Calculated properties

With one-shot HSE06 on r²SCAN+rVV10 orbitals and geometries, we obtain for a free-standing ZrO2 slab (parent phase: monoclinic P21/c, orientation: (011), cation layers: 8) (H2O uptake: 4 per 38 Å² per face) (remark: not checked against measurements; some molecules are loosely bound and turn easily; sensitive to the arrangement of H) an ionization energy shift with respect to the bare film (referenced to the bulk band edge, average of both faces) of -0.95 eV.